Simulation summary

Formula	System	Functional	Remark	Base-10 logarithm of the unimolecular rate constant from the adsorbed state in s⁻¹ at 250 °C
a-HfO2 slab with 6.7 surface OH per nm²	reaction [C5HF6O2]* + HfCl4 → Cl* + [C5HF6O2]HfCl3* at a full inhibitor layer of hexafluoroacetylacetone (enol) (bound by Hhfac + OH* → C5HO2F6* + H2O; 2.5 per nm²), less one molecule per cell,, 1.19 nm² supercell, gas pressure 10 Pa	transition-state theory on optB88-vdW//r2SCAN+rVV10	not checked against measurements; a lower path may exist; from a constrained structure, not a true saddle; one patch of a glass that a learned potential made; the reference layer relaxed to a lower form; the top may be a constrained point on the way into the layer; the top of the way in, as none of the reaction's own was located; with estimated vibrations	5.5